1. BaTa₄C₆ (P4/mmm): r2SCAN+rVV10 calculated band gap 0.00 eV
2. AgAuZnSiS₄ (I4̄), (001) biaxial strain, ε = +2%: DFT-HSE06 calculated band gap 1.87 eV
3. HfMo₂N₂ (Immm): PBEsol+DMFT calculated band gap 0.00 eV
4. Tl3SeO4F (I4/mcm): DFT-r2SCAN calculated band gap 3.33 eV